Simulation summary

[r2SCAN+rVV10] Hg3CdSe4 (space group Pmn2_1, no. 31), (010) slab, Hg2Se2-terminated, with HgCdSe2 beneath: outward displacement of the outermost Se atoms relative to the slab centre = 0.26 Å, outward displacement of the outermost Hg atoms relative to the slab centre = -0.68 Å
[r2SCAN] monoclinic zirconium(IV) oxide (space group P2_1/c, no. 14), F-Mg pair (F_O–Mg_Zr): metastable (0/−) defect level above the top of the valence band = 0.12 eV
[r2SCAN+U] SrFeF5 (space group P2_1/c, no. 14), (001) slab, F-terminated, with F and F beneath: outward displacement of the outermost F atoms relative to the slab centre = -0.14 Å
[r2SCAN+rVV10] Mg3ZnCl8 (space group R-3m, no. 166): energy above the convex hull = 7 meV/atom, cohesion energy = 3.49 eV per atom, mass density = 2.67 g cm⁻³
[r2SCAN] BaMg3SiN4 (space group I41/a): energy above the convex hull = 0.0 meV/atom, cohesion energy = 4.58 eV per atom, mass density = 4.16 g cm⁻³
[r2SCAN with HSE06 band edges] La2ZnPdO6 (space group P2_1/c, no. 14), substitutional F impurity at the O site, Wyckoff position 4e at (0.34, 0.21, 0.05): (+/0) defect level above the top of the valence band = 2.14 eV, (+/0) defect level below the bottom of the conduction band = 0.80 eV, (0/−) defect level above the top of the valence band = 2.84 eV, (0/−) defect level below the bottom of the conduction band = 0.10 eV
[r2SCAN] RuRh4Al5 (space group P4/mmm, no. 123), (100) slab, terminated by 5 Al, with RuRh4 beneath: vacuum work function = 3.68 eV
[r2SCAN] Hf3Si (space group Pm-3m, no. 221), (110) slab, terminated by a half layer of Hf, with HfSi beneath: outward displacement of the outermost Hf atoms relative to the slab centre = -0.37 Å